First-principles data

| crystal | symmetry | system | expt. | method | remark | result |
|---|---|---|---|---|---|---|
| lead cadmium selenide PbCdSe2 | #166 | - | - | evGW0@r2SCAN | - | calculated smallest valence-to-conduction band gap at the same k-point 1.321 eV |
| Ba2LaTaO6 | R-3 | - | - | evGW@r2SCAN | - | calculated smallest valence-to-conduction band gap at the same k-point 6.012 eV |
| yttrium scandium copper telluride YScCu2Te4 | #10 | - | - | RS-DDH+SOC | - | calculated smallest valence-to-conduction band gap at the same k-point 0.826 eV |
| AgNCO | Cmcm | +2% biaxial strain in the (100) plane | - | HSE06+D3 | doubtful: it relaxed to a cell whose proportions differ from the given one's by over 8% | calculated smallest valence-to-conduction band gap at the same k-point 3.587 eV; strain-induced change in total energy 1.124 meV per atom; average in-plane stress (tensile positive) 0.562 GPa |
| bromellite (beryllium oxide) | - | uniaxially strained by -2.25% along [0001], zero transverse strain | unstrained BeO (wurtzite, P63mc): band gap 10.5 eV (approximate value) | rSCAN | - | calculated smallest valence-to-conduction band gap at the same k-point 8.566 eV |
| Cd2Hg3Se5 | R3m | - | - | HISS | - | calculated smallest valence-to-conduction band gap at the same k-point 0.704 eV |
| sodium aluminate (NaAlO2) | #194 | - | - | PBE0 | - | calculated smallest valence-to-conduction band gap at the same k-point 3.925 eV |
| Ge2SiN4 | Imma | -2.25% biaxial strain in the (001) plane | - | hybrid DFT (HSE06) | - | calculated smallest valence-to-conduction band gap at the same k-point 3.802 eV |
| Ag6AsPS8 | Pm | -1.6% uniaxial strain along [100] | - | vdW-DF-cx | - | calculated smallest valence-to-conduction band gap at the same k-point 0.784 eV |
| ordered ZnS0.4Se0.2Te0.4 | #8 | -1% (001) biaxial strain | - | hybrid DFT (HSE06) | - | calculated smallest valence-to-conduction band gap at the same k-point 1.950 eV; strain-induced change in total energy 1.448 meV per atom; average in-plane stress (tensile positive) -0.978 GPa |
| cadmium mercury zinc sulfide Cd2HgZn3S6 | #156 | +2% biaxial strain in (10-10), no Poisson relaxation | - | hybrid DFT (HSE06) | - | calculated smallest valence-to-conduction band gap at the same k-point 1.709 eV |
| CdZn2SSe2 | #8 | +1% strain applied along the [100] axis | - | DD-r2SCANH | - | calculated smallest valence-to-conduction band gap at the same k-point 2.493 eV |
| sodium yttrium indium chloride NaYIn2Cl6 | #146 | - | - | evGW@r2SCAN | - | calculated smallest valence-to-conduction band gap at the same k-point 6.526 eV |
| LuBrI2 | #11 | +0.75% (010) biaxial strain | - | PBEsol+D3 | - | calculated smallest valence-to-conduction band gap at the same k-point 2.460 eV |
| strontium tantalum oxide Sr3Ta2O8 | #166 | at the lattice parameters of Ba3Ta2O8 | - | EV93 | - | calculated smallest valence-to-conduction band gap at the same k-point 4.569 eV |
| lanthanum tantalate (LaTaO4) | #88 | +3.6% (001) biaxial strain | - | hybrid DFT (HSE06) | - | calculated smallest valence-to-conduction band gap at the same k-point 6.329 eV; strain-induced change in total energy 25.79 meV per atom; average in-plane stress (tensile positive) 7.440 GPa |